First-principles data

| Crystal | Space group | Theory | Modulus of rigidity (G) [GPa] | Elastic modulus [GPa] | Poisson's ratio (μ) | Mass density [g cm⁻³] | Incompressibility K [GPa] | Elastic anisotropy index Aᵁ | experimental value |
|---|---|---|---|---|---|---|---|---|---|
| Ag$_2$AuSiSe$_4$ | I$\bar{4}$2m | r2SCAN+rVV10 | 12.0 | 33.8 | 0.41 | 6.43 | 61.7 | 1.1 | - |
| CuInGeS$_4$ | I$\bar{4}$ | DFT (r2SCAN) | 22.5 | 57.7 | 0.28 | 4.02 | 43.4 | 1.2 | CuInGeS4 (tetragonal): density = 4.09 g/cm³ (calculated from X-ray cell) |
| Fe2Zn | P-3m1 | DFT (r2SCAN) | 63.0 | 165 | 0.31 | 8.12 | 145 | 5.9 | - |
| La7Fe4C9 | C2/m | DFT (r2SCAN) | 44.6 | 115 | 0.29 | 6.34 | 92.5 | 1.4 | - |
| Zr$_3$NbAl$_2$C$_2$ | P3m1 | DFT (r2SCAN) | 102 | 246 | 0.21 | 5.57 | 142 | 0.07 | - |
| Rb$_2$KRhCl$_6$ | P$\bar{3}$m1 | r2SCAN+rVV10 | 7.6 | 18.8 | 0.23 | 2.78 | 11.5 | 0.96 | - |
| Rb$_5$Li$_6$B$_{11}$O$_{22}$ | C2 | DFT (r2SCAN) | 23.9 | 61.7 | 0.29 | 2.87 | 46.5 | 0.97 | - |
| Cu$_4$Au$_3$Zn | Immm | DFT (r2SCAN) | 41.5 | 114 | 0.38 | 13.4 | 152 | 0.99 | - |
| Sn8O5(PO4)2 | C2/m | DFT (r2SCAN) | 23.3 | 55.1 | 0.18 | 5.39 | 26.7 | 0.96 | - |
| TaV$_2$P | Cmcm | DFT (r2SCAN) | 120 | 307 | 0.27 | 9.39 | 227 | 0.05 | - |
| RuIr$_7$ | Fm$\bar{3}$m | DFT (r2SCAN) | 243 | 599 | 0.23 | 21.3 | 373 | 0.19 | - |
| SiBiP | Cc | r2SCAN+rVV10 | 19.2 | 50.1 | 0.30 | 5.97 | 34.9 | 14 | - |
| Cu$_3$Te$_2$Se | Imm2 | DFT (r2SCAN) | 9.9 | 28.3 | 0.43 | 6.27 | 64.9 | 2.2 | - |
| V$_3$Mn$_4$Fe | P4/mmm | DFT (r2SCAN) | 72.6 | 173 | 0.19 | 6.81 | 90.3 | 0.28 | - |
| Sc$_6$PtAg$_5$ | Immm | DFT (r2SCAN) | 35.5 | 94.9 | 0.34 | 7.13 | 97.2 | 0.50 | - |
| CaBe$_2$As$_2$ | P$\bar{3}$m1 | DFT (r2SCAN) | 54.8 | 132 | 0.21 | 3.92 | 75.3 | 0.43 | - |
| C$_{10}$H$_{18}$O$_4$Pb | P$\bar{1}$ | r2SCAN+rVV10 | 6.7 | 17.2 | 0.29 | 2.35 | 13.5 | 1.7 | - |
| ScMg2Rh | I4/mmm | DFT (r2SCAN) | 39.9 | 100 | 0.25 | 4.23 | 64.0 | 1.5 | - |
| BaCe(CO3)2F | R-3m | r2SCAN+U | 36.6 | 94.8 | 0.30 | 4.87 | 75.1 | 0.87 | density = 4.51 g/cm³ (huanghoite, natural mineral, mixed rare earths) |
| T′-La$_2$CuO$_4$ | - | DFT (r2SCAN) | 64.9 | 169 | 0.30 | 6.69 | 138 | 0.72 | La2CuO4 (Cmce): shear modulus = 63 GPa (ceramic, corrected to zero porosity), Young's modulus = 161.1 GPa (ceramic, corrected to zero porosity), density = 7.03 g/cm³ (single crystal, annealed in N2), bulk modulus = 114.5 GPa (polycrystal, 298 K, high-density powder samples) |
| SrPd$_5$Ge$_2$ | Immm | DFT (r2SCAN) | 42.9 | 114 | 0.33 | 8.87 | 111 | 0.48 | - |
| Zn$_6$Ga$_5$Al | C2/m | DFT (r2SCAN) | 24.4 | 65.9 | 0.35 | 6.65 | 71.7 | 4.3 | - |
| Y$_8$CS$_3$ | R$\bar{3}$m | r2SCAN+rVV10 | 31.9 | 81.9 | 0.28 | 4.50 | 63.3 | 1.1 | - |
| C$_7$H$_{17}$EuO$_{11}$ | P$\bar{1}$ | r2SCAN+rVV10 | 14.6 | 37.9 | 0.30 | 2.31 | 29.1 | 1.1 | - |